Formula; Space group; Method; Calculated minimum direct band gap [eV]
HgZnSSe; Cm; HSE12s; 1.260